Computed values

| compound | symmetry | theory | result |
|---|---|---|---|
| orthorhombic Y5Bi | Cmmm, orthorhombic | r2SCAN | single-crystal elastic constant C44 28.8 GPa; single-crystal elastic constant C55 37.6 GPa; single-crystal elastic constant C66 34.2 GPa |
| Sc3CoSi3 | C2/m | r2SCAN | single-crystal elastic constant C11 234 GPa; single-crystal elastic constant C12 71.3 GPa; single-crystal elastic constant C13 50.0 GPa; single-crystal elastic constant C22 213 GPa; single-crystal elastic constant C23 67.4 GPa; single-crystal elastic constant C33 230 GPa |
| monoclinic RuGe2 | C2/m, monoclinic | r2SCAN | single-crystal elastic constant C46 -26.1 GPa |
| PbMn7O12 | Im-3 | r²SCAN+U | single-crystal elastic constant C11 294 GPa; single-crystal elastic constant C12 147 GPa; single-crystal elastic constant C44 72.0 GPa |
| Zr6RhCu5 | Cmmm | r2SCAN | single-crystal elastic constant C11 183 GPa; single-crystal elastic constant C12 94.4 GPa; single-crystal elastic constant C13 118 GPa; single-crystal elastic constant C22 179 GPa; single-crystal elastic constant C23 113 GPa; single-crystal elastic constant C33 167 GPa |
| orthorhombic Sr3GeSe4 | Pmn21, orthorhombic | r²SCAN+rVV10 | single-crystal elastic constant C11 102 GPa; single-crystal elastic constant C12 11.5 GPa; single-crystal elastic constant C13 11.6 GPa; single-crystal elastic constant C22 99.8 GPa; single-crystal elastic constant C23 13.4 GPa; single-crystal elastic constant C33 99.9 GPa |
| tetragonal Hf(P2S6)2 | I41/a, tetragonal | r2SCAN | single-crystal elastic constant C16 -0.7 GPa |
| monoclinic Y2CuB4O10 | P21/c, monoclinic | r2SCAN | single-crystal elastic constant C44 125 GPa; single-crystal elastic constant C55 112 GPa; single-crystal elastic constant C66 98.1 GPa; single-crystal elastic constant C15 -8.7 GPa; single-crystal elastic constant C25 -2.0 GPa; single-crystal elastic constant C35 3.1 GPa |
| tetragonal LaYAg2Bi4 | P4mm, tetragonal | r²SCAN+rVV10 | single-crystal elastic constant C11 107 GPa; single-crystal elastic constant C12 52.4 GPa; single-crystal elastic constant C13 50.6 GPa; single-crystal elastic constant C33 71.2 GPa; single-crystal elastic constant C44 28.8 GPa; single-crystal elastic constant C66 45.9 GPa |
| rhombohedral K2Sm2IrO7 | R-3c, rhombohedral | r2SCAN | single-crystal elastic constant C11 131 GPa; single-crystal elastic constant C12 58.1 GPa; single-crystal elastic constant C13 62.1 GPa; single-crystal elastic constant C33 189 GPa; single-crystal elastic constant C44 48.1 GPa; single-crystal elastic constant C14 -0.3 GPa |
| orthorhombic HfNb5 | Cmmm, orthorhombic | r2SCAN | single-crystal elastic constant C11 200 GPa; single-crystal elastic constant C12 128 GPa; single-crystal elastic constant C13 150 GPa; single-crystal elastic constant C22 225 GPa; single-crystal elastic constant C23 121 GPa; single-crystal elastic constant C33 197 GPa |
| Er2FeC4 | Ibam | r2SCAN | single-crystal elastic constant C11 342 GPa; single-crystal elastic constant C12 148 GPa; single-crystal elastic constant C13 51.8 GPa; single-crystal elastic constant C22 214 GPa; single-crystal elastic constant C23 70.9 GPa; single-crystal elastic constant C33 376 GPa |